Calculated properties

| Formula | Case | Theory | Remark | ΔE_B(Zn 2p) with respect to the pristine-film Zn average [eV] |
|---|---|---|---|---|
| amorphous multicomponent oxide with In, Ga and Zn cations in a mole ratio of 1:1:2 | Zn atom (with a share of the trapped electrons; neighbours O at 2.03, 2.04 and 2.04 Å; nearest metal In at 2.77 Å; 2.45 Å from the defect) at interstitial H (charge -1; as a hydroxyl; nearest metals Zn at 2.4 Å, Zn at 2.4 Å, Zn at 2.5 Å, Zn at 2.8 Å and In at 2.9 Å) | LAK ΔSCF on r2SCAN geometries | not checked against measurements; a learned potential made the glass; it may ionize in a larger cell; metals trap two of the electrons, and in HSE06 such forms are almost never as stable as charge +1; includes a lasting rearrangement of the glass; without the cell's charged background, about 0.2 eV higher per unit of positive charge | -0.38 |
| amorphous indium zinc oxide with an atomic In:Zn ratio of 1:2 | Zn atom (neighbours O at 1.95, 1.97 and 1.98 Å; H at 1.65 Å; nearest metal In at 2.87 Å; 1.64 Å from the defect) at interstitial H (charge -1; as H on metal; nearest metals Zn at 1.6 Å, In at 2.2 Å, Zn at 2.4 Å, Zn at 3.1 Å and In at 3.3 Å) | r2SCAN ΔSCF | not checked against measurements; a learned potential made the glass; usually not the lowest form at this charge; without the cell's charged background, about 0.2 eV higher per unit of positive charge | -0.33 |
| amorphous Ga-Zn oxide (Ga:Zn = 1:1) | Zn atom (with a share of the trapped electrons; neighbours O at 1.85 and 2.33 Å; nearest metal Ga at 2.40 Å; 2.17 Å from the defect) at an O vacancy holding one H (charge -1; as H on metal; the missing O was bonded to 2 Ga and 1 Zn; nearest metals Ga at 1.7 Å, Ga at 2.0 Å, Zn at 2.2 Å, Ga at 3.6 Å and Ga at 3.6 Å) | HSE06 ΔSCF on r2SCAN geometries | not checked against measurements; a learned potential made the glass; metals trap two of the electrons; without the cell's charged background, about 0.2 eV higher per unit of positive charge | 0.31 |